- Sr2Cd(BO3)2 (C2/m): r2SCAN meta-GGA CBM effective mass 0.47 m₀
- Hf2TiNi4Ge4 (Immm): r2SCAN meta-GGA unsigned quadrupole coupling constant (QCC) of Ti 6.17 MHz, highest Ti NQR frequency 1.26 MHz, principal component of the electric field gradient at the nickel site 1.43 ×10²¹ V/m², asymmetry parameter of the electric field gradient at Ni 0.89, unsigned quadrupole coupling constant (QCC) of Ni 5.60 MHz, highest Ni NQR frequency 3.14 MHz